Simulation summary

Ca₂Ir₄InGe₃ in P4̄m2, [001] axis strained by -3.6%, remaining dimensions unchanged
functional: DFT-r2SCAN
mean distance to the nearest neighbour: 2.586 Å
shortest distance from Ca to its first shell of neighbours: 3.191 Å
longest distance from Ca to its first shell of neighbours: 3.360 Å

NaGaGeSe₄ in I4̄, cell parameters taken from AgGaGeSe₄
functional: DFT-PBEsol
mean distance to the nearest neighbour: 2.428 Å
mean distance from the Na site to its 4 nearest neighbours: 2.700 Å

Pb3Cd2S5 in R3m, on the lattice of Pb3Zn2S5
functional: r2SCAN+rVV10
mean distance to the nearest neighbour: 2.578 Å
mean distance from the Cd site to its 4 nearest neighbours: 2.503 Å

TaGeBi in P4/nmm, cell parameters taken from TaGeSb
functional: DFT-r2SCAN
mean distance to the nearest neighbour: 2.745 Å
mean distance from the Bi site to its 9 nearest neighbours: 3.096 Å

RhAl5Ir3 in Imm2, on the lattice of RhCo5Ir3
functional: DFT-PBEsol
mean distance to the nearest neighbour: 2.437 Å
mean distance from the Al site to its 12 nearest neighbours: 2.565 Å

HgTa2O6 in P42/mnm, +3% biaxial strain in the (001) plane, other dimensions held
functional: DFT-HSE06
mean distance to the nearest neighbour: 2.047 Å
shortest distance from Ta to its first shell of neighbours: 2.001 Å
longest distance from Ta to its first shell of neighbours: 2.029 Å

BaNbB₄ in P6/mmm, cell parameters taken from CaNbB₄
functional: DFT-PBEsol
mean distance to the nearest neighbour: 2.054 Å
mean distance from the Ba site to its 12 nearest neighbours: 2.830 Å

Y4Ga5Ge in C2/m, on the lattice of Y4Si5Ge
functional: DFT-r2SCAN
mean distance to the nearest neighbour: 2.730 Å
mean distance from the Ga site to its first shell of neighbours: 2.837 Å

Fe₂ZrGe₂ in I4/mmm, cell parameters taken from Fe₂ZrSi₂
functional: DFT-PBEsol
mean distance to the nearest neighbour: 2.371 Å
mean distance from the Ge site to its 5 nearest neighbours: 2.251 Å

GeSb2S4 in R3m, +1.6% biaxial strain in the (0001) plane, other dimensions held
functional: rev-vdW-DF2
mean distance to the nearest neighbour: 2.678 Å
shortest distance from S to its first shell of neighbours: 2.548 Å
longest distance from S to its first shell of neighbours: 2.933 Å

Hf₂CAs in P6₃/mmc, cell parameters taken from Hf₂CSb
functional: DFT-r2SCAN
mean distance to the nearest neighbour: 2.493 Å
mean distance from the As site to its 6 nearest neighbours: 2.914 Å

Hf5Sb4 in I4/m, on the lattice of Hf5Bi4
functional: DFT-r2SCAN
mean distance to the nearest neighbour: 2.932 Å
mean distance from the Sb site to its 6 nearest neighbours: 2.953 Å

MoRuCo in P6₃/mmc, cell parameters taken from TaRuCo
functional: DFT-r2SCAN
mean distance to the nearest neighbour: 2.509 Å
mean distance from the Mo site to its 11 nearest neighbours: 2.661 Å

Ge₂Bi₂Te₅ in Cm, (100) plane strained biaxially by +1.6%, remaining dimensions unchanged
functional: DFT-HSE06
mean distance to the nearest neighbour: 2.835 Å
shortest distance from Bi to its first shell of neighbours: 2.917 Å
longest distance from Bi to its first shell of neighbours: 3.429 Å

Y3In3Si in Imm2, on the lattice of La3In3Si
functional: DFT-PBEsol
mean distance to the nearest neighbour: 2.943 Å
mean distance from the Y site to its first shell of neighbours: 3.370 Å

V₄O₉ in Pnma, [010] axis strained by +1.5%, remaining dimensions unchanged
functional: DFT-r2SCAN
mean distance to the nearest neighbour: 1.743 Å
shortest distance from O to its first shell of neighbours: 1.642 Å
longest distance from O to its first shell of neighbours: 1.990 Å

TaCrW₂C₃ in R3m, cell parameters taken from TaNbW₂C₃
functional: DFT-r2SCAN
mean distance to the nearest neighbour: 2.128 Å
mean distance from the Cr site to its 3 nearest neighbours: 1.961 Å

Si₂BGe in C2/m, cell parameters taken from Si₂CGe
functional: DFT-r2SCAN
remark: doubtful: a label or description may not fit the structure that was computed
mean distance to the nearest neighbour: 2.101 Å
mean distance from the B site to its 4 nearest neighbours: 1.976 Å

Ba₅Hf₄O₁₃ in I4/mmm, [001] axis strained by +2%, remaining dimensions unchanged
functional: DFT-r2SCAN
mean distance to the nearest neighbour: 2.268 Å
shortest distance from Hf to its first shell of neighbours: 2.081 Å
longest distance from Hf to its first shell of neighbours: 2.143 Å

TiMo5Ir2 in P-4m2, +4.5% uniaxial strain along [100], other dimensions held
functional: DFT-r2SCAN
mean distance to the nearest neighbour: 2.567 Å
shortest distance from Mo to its first shell of neighbours: 2.461 Å
longest distance from Mo to its first shell of neighbours: 3.151 Å

TaNb₂MoC₄ in Cm, +5.4% shear, axes [100] and [010]
functional: DFT-r2SCAN
mean distance to the nearest neighbour: 2.160 Å
shortest distance from Nb to its first shell of neighbours: 2.160 Å
longest distance from Nb to its first shell of neighbours: 2.362 Å

LaLuO₃ in P3m1, [112̄0] axis strained by +1.5%, remaining dimensions unchanged
functional: DFT-PBEsol
mean distance to the nearest neighbour: 2.275 Å
shortest distance from O to its first shell of neighbours: 2.140 Å
longest distance from O to its first shell of neighbours: 3.094 Å

HfNiAgAl in F4̄3m, cell parameters taken from TiNiAgAl
functional: DFT-r2SCAN
mean distance to the nearest neighbour: 2.650 Å
mean distance from the Hf site to its 8 nearest neighbours: 2.650 Å

Sr2Mg2ZnAu3Al4 in Cm, on the lattice of Sr2Mg2ZnAu3Ga4
functional: DFT-r2SCAN
mean distance to the nearest neighbour: 2.759 Å
mean distance from the Al site to its first shell of neighbours: 2.692 Å

Na₂HgSiSSe₃ in Cm, cell parameters taken from Ag₂HgSiSSe₃
functional: DFT-HSE06
mean distance to the nearest neighbour: 2.348 Å
mean distance from the Na site to its 4 nearest neighbours: 2.687 Å

Fe₆GaGe in P4/mmm, (001) plane strained biaxially by +3%, remaining dimensions unchanged
functional: DFT-PBEsol
mean distance to the nearest neighbour: 2.578 Å
shortest distance from Fe to its first shell of neighbours: 2.576 Å
longest distance from Fe to its first shell of neighbours: 2.617 Å

C₃H₉ClSi in P2₁/m, +3.6% shear, axes [001] and [010]
functional: HSE06+D3
mean distance to the nearest neighbour: 1.218 Å
shortest distance from H to its first shell of neighbours: 1.090 Å
longest distance from H to its first shell of neighbours: 1.093 Å

Cu₂CdGeS₂Te₂ in Fmm2, [001] axis strained by +1.5%, remaining dimensions unchanged
functional: DFT-HSE06
mean distance to the nearest neighbour: 2.426 Å
shortest distance from Cd to its first shell of neighbours: 2.651 Å
longest distance from Cd to its first shell of neighbours: 2.793 Å

AgC₂Se₂O₆F₆ in P1̄, cell parameters taken from AgC₂S₂O₆F₆
functional: r2SCAN+D3(BJ)
mean distance to the nearest neighbour: 1.522 Å
mean distance from the Se site to its 3 nearest neighbours: 1.640 Å

CoAl₅ in P3̄m1, cell parameters taken from PtAl₅
functional: DFT-PBEsol
mean distance to the nearest neighbour: 2.669 Å
mean distance from the Co site to its 12 nearest neighbours: 2.669 Å

CoPdPt in Imm2, on the lattice of CoPdNi
functional: DFT-PBEsol
mean distance to the nearest neighbour: 2.521 Å
mean distance from the Pt site to its 12 nearest neighbours: 2.568 Å

Co₂Pd₂Cu₃ in Imm2, [100] axis strained by +2%, remaining dimensions unchanged
functional: DFT-PBEsol
mean distance to the nearest neighbour: 2.536 Å
shortest distance from Pd to its first shell of neighbours: 2.549 Å
longest distance from Pd to its first shell of neighbours: 2.667 Å